r²SCAN run on Dy0.8Ta0.2O1.7–GaN interface (remark: a learned potential made the glass) finished: mass density of the insulator = 8.175 g/cm3, electronic contribution to the insulator's dielectric constant = 3.870
r²SCAN run on GaO1.29N0.14–InAs interface (remark: a learned potential made the glass; this method failed its lab check) finished: mass density of the insulator = 5.039 g/cm3, electronic contribution to the insulator's dielectric constant = 3.616
r²SCAN run on Si0.8Zr0.2O1.45N0.36–4H-SiC interface (remark: a learned potential made the glass) finished: mass density of the insulator = 2.902 g/cm3, electronic contribution to the insulator's dielectric constant = 2.856
r²SCAN run on Tm0.9Hf0.1O1.55–4H-SiC interface (remark: a learned potential made the glass) finished: mass density of the insulator = 8.989 g/cm3, electronic contribution to the insulator's dielectric constant = 3.783
r²SCAN run on Ta2Ti2O9–GaSb interface (remark: a learned potential made the glass; this method failed its lab check) finished: mass density of the insulator = 5.246 g/cm3, electronic contribution to the insulator's dielectric constant = 4.205
r²SCAN run on Hf0.8Al0.2O1.9–single-layer MoSe2 interface (remark: a learned potential made the glass; this method failed its lab check) finished: mass density of the insulator = 7.823 g/cm3, electronic contribution to the insulator's dielectric constant = 3.777
r²SCAN run on Ga0.6Al0.4O1.5–GaN interface (remark: a learned potential made the glass) finished: mass density of the insulator = 4.226 g/cm3, electronic contribution to the insulator's dielectric constant = 3.096
r²SCAN run on B0.8Mg0.2O1.4–InAs interface (remark: a learned potential made the glass; this method failed its lab check) finished: mass density of the insulator = 1.877 g/cm3, electronic contribution to the insulator's dielectric constant = 2.125
r²SCAN run on Hf0.7Ge0.3O2–4H-SiC interface (remark: a learned potential made the glass) finished: mass density of the insulator = 7.316 g/cm3, electronic contribution to the insulator's dielectric constant = 3.675
r²SCAN run on amorphous Si1O0.8N0.8 on 4H-SiC (remark: a learned potential made the glass) finished: mass density of the insulator = 2.489 g/cm3, electronic contribution to the insulator's dielectric constant = 2.884
r²SCAN run on Al2Zr2O7–single-layer WSe2 interface (remark: a learned potential made the glass; this method failed its lab check) finished: mass density of the insulator = 4.207 g/cm3, electronic contribution to the insulator's dielectric constant = 3.596
r²SCAN run on Hf0.7Si0.3O2–single-layer MoTe2 interface (remark: a learned potential made the glass; this method failed its lab check) finished: mass density of the insulator = 6.655 g/cm3, electronic contribution to the insulator's dielectric constant = 3.374
r²SCAN run on Y0.6Lu0.4O1.5–GaP interface (remark: a learned potential made the glass; this method failed its lab check) finished: mass density of the insulator = 6.695 g/cm3, electronic contribution to the insulator's dielectric constant = 3.752
r²SCAN run on Sc0.6Si0.4O1.7–4H-SiC interface (remark: a learned potential made the glass) finished: mass density of the insulator = 2.991 g/cm3, electronic contribution to the insulator's dielectric constant = 3.143
r²SCAN run on B0.6Si0.4O1.46N0.16–4H-SiC interface (remark: a learned potential made the glass) finished: mass density of the insulator = 1.943 g/cm3, electronic contribution to the insulator's dielectric constant = 2.163
r²SCAN run on Si0.6Be0.4O1.6–GaN interface (remark: a learned potential made the glass) finished: mass density of the insulator = 2.232 g/cm3, electronic contribution to the insulator's dielectric constant = 2.231
r²SCAN run on Ta0.6B0.4O2.1–4H-SiC interface (remark: a learned potential made the glass) finished: mass density of the insulator = 4.971 g/cm3, electronic contribution to the insulator's dielectric constant = 3.131
r²SCAN run on Ti0.6Zr0.4O2–InGaAs2 interface (remark: a learned potential made the glass; this method failed its lab check) finished: mass density of the insulator = 4.085 g/cm3, electronic contribution to the insulator's dielectric constant = 4.584
r²SCAN run on ScYO3–4H-SiC interface (remark: a learned potential made the glass) finished: mass density of the insulator = 4.396 g/cm3, electronic contribution to the insulator's dielectric constant = 3.976
r²SCAN run on Ta0.6Nb0.4O1.52N0.65–GaN interface (remark: a learned potential made the glass) finished: mass density of the insulator = 6.483 g/cm3, electronic contribution to the insulator's dielectric constant = 5.539
r²SCAN run on Mg0.6La0.4O1.2–GaN interface (remark: a learned potential made the glass) finished: mass density of the insulator = 4.620 g/cm3, electronic contribution to the insulator's dielectric constant = 3.540
r²SCAN run on amorphous Ga0.8Ta0.2O1.7 on GaN (remark: a learned potential made the glass) finished: mass density of the insulator = 5.512 g/cm3, electronic contribution to the insulator's dielectric constant = 3.398
r²SCAN run on Si0.8Tm0.2O1.9–In2AsP interface (remark: a learned potential made the glass; this method failed its lab check) finished: mass density of the insulator = 3.368 g/cm3, electronic contribution to the insulator's dielectric constant = 2.357
r²SCAN run on Be0.9Ba0.1O–4H-SiC interface (remark: a learned potential made the glass) finished: mass density of the insulator = 3.040 g/cm3, electronic contribution to the insulator's dielectric constant = 2.736
r²SCAN run on Er0.7Hf0.3O1.65–3C-SiC interface (remark: a learned potential made the glass; this method failed its lab check) finished: mass density of the insulator = 8.955 g/cm3, electronic contribution to the insulator's dielectric constant = 3.889
r²SCAN run on In0.7Ti0.3ON0.43–4H-SiC interface (remark: a learned potential made the glass) finished: mass density of the insulator = 5.575 g/cm3
r²SCAN run on SiO0.44N1.04–Ge interface (remark: a learned potential made the glass; this method failed its lab check) finished: mass density of the insulator = 2.609 g/cm3, electronic contribution to the insulator's dielectric constant = 3.225
r²SCAN run on Be2Pr2O5–GaN interface (remark: a learned potential made the glass) finished: mass density of the insulator = 5.393 g/cm3, electronic contribution to the insulator's dielectric constant = 3.715
r²SCAN run on amorphous Al0.6Ga0.4O0.91N0.39 on GaN (remark: a learned potential made the glass) finished: mass density of the insulator = 3.879 g/cm3, electronic contribution to the insulator's dielectric constant = 3.524
r²SCAN run on amorphous Ca0.6Ga0.4O1.2 on monolayer MoS2 (remark: a learned potential made the glass; this method failed its lab check) finished: mass density of the insulator = 3.643 g/cm3, electronic contribution to the insulator's dielectric constant = 3.181
r²SCAN run on MgO–GaSb interface (remark: a learned potential made the glass; this method failed its lab check) finished: mass density of the insulator = 2.906 g/cm3, electronic contribution to the insulator's dielectric constant = 2.899
r²SCAN run on ZrO2–Si interface (remark: a learned potential made the glass; this method failed its lab check) finished: mass density of the insulator = 5.262 g/cm3, electronic contribution to the insulator's dielectric constant = 4.525